| Compound | Symmetry | Theory | Result |
|---|---|---|---|
| hexagonal praseodymium copper germanide PrCuGe(10-12) | No. 194 | RPBE | E<sub>ads</sub>(H) from RPBE -0.73 eV; E<sub>ads</sub>(S) from RPBE -2.31 eV; ΔE_H* − ΔE_S* (RPBE) 1.58 eV |
| TeSO4 | Cc | the study of doping limits (r²SCAN+rVV10, against HSE06's band edges) | n-type dopability limit below the conduction-band minimum (CBM) 1.80 eV |